DFT results

formula  system  functional  remark  switching barrier [meV per 8-atom cell]
monolayer NbOCl$_{2}$ in the NbOI$_{2}$ structure  at +4% strain along the metal-oxygen chain axis with the other axis held, uniform polarization reversal at fixed lattice  r²SCAN+rVV10  not checked against measurements  185.75